First-principles data

bare monoclinic WO3(001), ordered monolayer of the carboxylic acid C9H18O2 (R-COOH → RCOO* + H*, R = octyl, H* on a surface anion); BEEF-vdW on rev-vdW-DF2 geometries (remark: this kind of calculation missed its lab check; at one density or more, protons moved, so the layer isn't quite the equation's product); coverage Γ with the lowest energy per adsorbed molecule (1.84 or 3.69) 1.84 molecules/nm²
zinc-blende BP, Ni substitutional on B (NiB); r²SCAN with HSE06 band edges (remark: less sure for a partly filled d or f shell; this method missed its lab check); (+/0) thermodynamic transition level above the valence band edge 0.53 eV; (+/0) thermodynamic transition level below the conduction band edge 1.43 eV; (0/-) thermodynamic transition level above the valence band edge 1.33 eV; (0/-) thermodynamic transition level below the conduction band edge 0.63 eV
thermal ALD of IrSi on Si-terminated IrSi(011) (axes b < a < c) from Ir(C2H4)2Cp, then SiCl4, then H2, doses: 10 Pa for 2 s then 100 Pa for 10 s then 100 Pa for 10 s, with 5 s purges; a mean-field microkinetic model on rev-vdW-DF2 (worse than guessing on published processes) (remark: this model missed its lab check; growth from the precursor alone may be false; the model has no sink for the precursor's carbon, so any that stays limits growth; no growth of IrSi; that may be false, as this functional puts deposition too far uphill; not yet steady); net growth per cycle (GPC) of Ir at 200 °C 0.00 atoms/nm²; net growth per cycle (GPC) of Si at 200 °C 0.0055 atoms/nm²
monoclinic HfO₂, Sr substitutional on Hf adjacent to a S substitutional on O (SrHf–SO), charge +4, at a 3-fold site of O, C1 symmetry, local vibrational mode: the 3rd highest of 3, mainly a stretch of O-S; RPBE at r²SCAN's lattice (remark: its lab check passed, but had no case like this; may lie within the host's longitudinal optical band); harmonic wavenumber 831 cm^-1
pair of neutral B and C atoms in vacuum, lowest potential curve found, separated-atom asymptote set to zero; scalar-relativistic Hartree-Fock (remark: not checked against measurements); interaction energy at a separation of 0.05 Å 6371.5 eV; interaction energy at a separation of 0.07 Å 4102.8 eV; interaction energy at a separation of 0.1 Å 2495.8 eV; interaction energy at a separation of 0.125 Å 1788.0 eV; interaction energy at a separation of 0.15 Å 1335.1 eV; interaction energy at a separation of 0.2 Å 799.3 eV
detachment of (CH₃)₃CNH₂ from the Mo center of Mo((CH₃)₃CNH₂)(NH₂)* yielding Mo(NH₂)* and (CH₃)₃CNH₂* on the Mo/N termination of β-Mo₂N(001); rev-vdW-DF2 (remark: an earlier saddle may be higher); breaking Mo-C bond distance at the TS 3.45 angstrom; TS imaginary mode frequency with a frozen slab (absolute value) 120 cm^-1; Bader charge on the adsorbate in the transition state (net) -0.08 e; ZPVE correction to the forward barrier height -0.07 eV
reaction Rh(C2H4)(Cp)* → Rh(C2H4)* + (Cp)* on Rh(111); rev-vdW-DF2 (remark: this method missed its lab check; DFT didn't follow the whole path); intrinsic activation energy of the surface step, from the adsorbed reactant 0.09 eV
amorphous In-Ga-Zn oxide (In:Ga:Zn = 2:1:1), mean spectrum of 32 random O atoms, defect-free, 1 eV broadening, energy scale calibrated to ZnO's measured peak; LAK with a full core hole on r²SCAN geometries (remark: not checked against measurements; a learned potential made the glass); oxygen K-edge photoabsorption cross section at peak 1 of 2 0.85 Mb; oxygen K-edge photoabsorption cross section at peak 2 of 2 0.70 Mb
a-SiO₂ with a surface Si-CH₃ concentration of 4.1 × 10¹⁴ cm⁻², etch step (*O)3Si(CH3) + HF(g) → (*O)2SiF(CH3) + *OH (HF breaking the Si-O back bond), initial coordination shell of the reacting Si: 3 O at 1.61, 1.64 and 1.66 Å plus 1 C at 1.84 Å, scissile bond 1.66 Å, supercell area 1.45 nm²; HSE06-D3(BJ)//r²SCAN+rVV10 (remark: not checked against measurements; may include the release of crowding strain; one patch of a glass that a learned potential made; one site of one small amorphous model); E(product) − E(separated reactants) -1.58 eV
the reaction CH3C(C)CCH2* → CH3C(C)CCH* + H* on Ru(0001); harmonic transition-state theory on rev-vdW-DF2 (remark: this method missed its lab check on barriers); log10 k_f(200 °C) in s⁻¹ 10.3; log10 k_f(300 °C) in s⁻¹ 10.9; log10 k_f(400 °C) in s⁻¹ 11.2; log10 k_b (s⁻¹ per site, unit coverages) at 300 °C 6.9
amorphous InGaZnO4 of low density (5.53 g/cm³), O atom (bonded to 1 In, 1 Ga and 1 Zn; 3.21 Å from the defect) at an O vacancy (charge 0; the missing O was bonded to 1 In, 1 Ga and 1 Zn; nearest metals Zn at 2.2 Å, In at 2.2 Å, Ga at 2.6 Å, Zn at 3.2 Å and Zn at 3.3 Å); r²SCAN (remark: such values missed their lab check; a learned potential made the glass; it may ionize in a larger cell); ¹⁷O NMR quadrupolar coupling parameter C_Q 5.57 MHz; quadrupolar asymmetry 0.61
4H-SiC [P63mc], C on Si's site, 4H polytype, charge 0, on the Si site with 4 C at 1.88 to 1.89 Å, atom: C with 4 C at 1.67 to 1.68 Å, part of the defect; HSE06 ΔSCF on r²SCAN geometries (remark: such values missed their lab check); C 1s core-level shift with respect to the site-averaged pristine bulk value 3.47 eV
CpTiCl3* + Al(CH₃)₂* → CpTiCl2* + Al(CH₃)₂Cl* on the Al-terminated γ-TiAl(110) surface; harmonic transition-state theory on rev-vdW-DF2 (remark: this method missed its lab check on barriers; only an estimate, as no saddle converged); log₁₀(k_1/s⁻¹), forward step, per site with θ = 1 for each adsorbed reactant, T = 200 °C 11.1; log₁₀(k_1/s⁻¹), forward step, per site with θ = 1 for each adsorbed reactant, T = 300 °C 11.0; log₁₀(k_1/s⁻¹), forward step, per site with θ = 1 for each adsorbed reactant, T = 400 °C 11.0; log10 k_b (s⁻¹ per site, unit coverages) at 300 °C 2.4
dissociation of adsorbed NHNH into 2 adsorbed NH on Mo(111); rev-vdW-DF2 (remark: not checked against measurements); reaction energy at infinite separation of the adsorbed species -2.08 eV
gas-phase dissociative electron attachment e⁻ + Zr(OtBu)2 → Zr(OtBu) + OtBu⁻; r²SCAN-D4//ωB97X-D3(BJ) (remark: not checked against measurements); 0 K thermochemical threshold energy 3.29 eV
Hf₂Ga₃ [Fdd2, #43], after r2SCAN structural relaxation, unit cell with c < a < b; r²SCAN+SOC + Boltzmann transport with a constant relaxation time (remark: the same calculation in r2SCAN missed its lab check on Hall coefficients for a constant mean free path); low-field ordinary Hall constant at 295 K for a field applied along the a direction (positive if hole-like) 2.42 ×10⁻¹⁰ m³/C; ordinary Hall effect (OHE) coefficient in a weak b-axis magnetic field at 295 K (negative for electrons) 0.495 ×10⁻¹⁰ m³/C; ordinary Hall coefficient R_0 in the low-field limit (T = 295 K, H ∥ c, negative for electrons) 5.69 ×10⁻¹⁰ m³/C; ordinary R_H at 295 K (low-field limit, directional average, negative if electron-like) 2.87 ×10⁻¹⁰ m³/C
pristine Cu(111), reaction benzotriazole → C6H5N3* (with its ring open), in-plane cell area 0.88 nm²; optB88-vdW//r²SCAN+rVV10 (remark: r2SCAN+rVV10 missed its lab check on barriers); transition-state energy relative to the adsorbed state 1.05 eV; ΔE_TS (vs. separated reactants) 0.18 eV
gaseous CF3CFCF2I; ωB97M-V//ωB97X-D3(BJ) (remark: not checked against measurements); adiabatic IE with rearrangement upon ionization 8.32 eV
the gas-phase ion-pair formation e⁻ + RuO3F → RuO3⁺ + F⁻ + e⁻; ωB97M-V//ωB97X-D3(BJ) (remark: not checked against measurements; the double hybrid and the other functionals disagree); 0 K thermochemical threshold energy 10.63 eV
gas-phase ion-pair formation e⁻ + SiMe2(SiH3) → SiMe2⁺ + SiH3⁻ + e⁻; B2GP-PLYP-D3(BJ)//ωB97X-D3(BJ) (remark: not checked against measurements); 0 K thermochemical threshold energy 8.71 eV
InP [F-43m, #216], hydrostatic pressure fixed at 8 GPa; r²SCAN; cell length a 5.722 angstrom [measured: InP (B3, F-43m) at ambient pressure: a = 5.847 Å]
Si(001)-2×1 surface with a single subsurface Ga atom beneath the reactive site, otherwise clean, reaction H* + H* → H2(g) (recombinative desorption) at neighbouring atoms of two dimers in one row (Si-H and Si-H), in-plane supercell area 2.36 nm²; rev-vdW-DF2//r²SCAN+rVV10 (remark: not checked against measurements; a bare dimer is flat rather than buckled in some state; other bonds change too); net reaction energy to the desorbed, separated products 1.52 eV
wurtzite AlN doped with 33.3% Y on the cation sites, film orientation (0001), 0% biaxial strain, Al₃₂Y₁₆N₄₈ simulation cell, one quasi-random structure; LDA (remark: not checked against measurements); open-circuit LA velocity along c, v_L^D 7.88 km/s
gas-phase oxygen atom transfer (OAT) reaction of MoO₂Cl₂ with CO forming MoOCl₂ and CO₂; r²SCAN-D4//ωB97X-D3(BJ) (remark: the same calculation in ωB97M-V missed its lab check on activation energies); ΔH‡(298 K) relative to separated reactants on the triplet surface 244.7 kJ mol⁻¹